First-principles data

1. ZrSnPt3Se10 in P3m1, at 3 GPa: rVV10 minimum optical phonon frequency ω_min at the Γ point (imaginary modes negative) 22.15 cm-1